Computed values

Crystal & Case & Method & Remark & Result \\
\hline
isolated slab with 6 metal-atom layers built from bulk ferroelectric Pca21 Hf$_{0.5}$Zr$_{0.5}$O$_{2}$ in the (001) orientation & polar axis c, Hf and Zr in alternate planes, at +3% biaxial strain, bare, faces named by its polarization as cut & HSE06 on r²SCAN+rVV10 geometries & not checked against measurements; the film left that phase as it relaxed, and what it became depends on the search & (E$_{slab}$ − N·E$_{bulk}$)/(2A), with E$_{bulk}$ at the same strain as the slab 1.217 J/m²; energy with respect to strain-free monoclinic bulk (P21/c) 501.3 meV per cation; ΔE$_{vac}$ (P+ surface minus P− surface) 0.00 eV \\
slab model of the monoclinic ZrO$_{2}$ (001) surface (P21/c, free-standing, 4 cation layers) & in-plane lattice: relaxed, reference area: as cut, surfaces: bare & r²SCAN+rVV10 & not checked against measurements; the film left that phase as it relaxed, and what it became depends on the search & surface excess energy per unit area relative to the parent crystal, averaged over both sides 1.230 J/m²; ΔE$_{tot}$ w.r.t. the bulk P21/c phase 515.2 meV per cation; absolute value of the vacuum-level discontinuity across the film 0.00 eV \\
a free-standing (001) film of 6 cation layers cut from polar orthorhombic (Pca21) HfO2 & polar axis c, at +1.5% biaxial strain, bare, faces named by its polarization as cut & r²SCAN on r²SCAN+rVV10 geometries & not checked against measurements; the film left that phase as it relaxed, and what it became depends on the search & (E$_{slab}$ − N·E$_{bulk}$)/(2A), with E$_{bulk}$ at the same strain as the slab 1.592 J/m²; energy with respect to strain-free monoclinic bulk (P21/c) 524.0 meV per cation; ΔE$_{vac}$ (P+ surface minus P− surface) 0.00 eV \\